DFT results

When MnCl2 in I-42d (double counting: following, kelvin: 600) is calculated with PBEsol+DMFT at 600 K, the magnetic-ion share of the DMFT DOS at the gap edge where that share is smaller (0 if gapless or if a wide band sets the gap) is 0.0 % and the DMFT lasting moment m averaged over the Mn sites is 4.9 Bohr magnetons.